First-principles data

| crystal | space group | method | formation enthalpy [eV per atom] |
|---|---|---|---|
| Nb<sub>2</sub>Co intermetallic | I4/mcm | r2SCAN | -0.09 |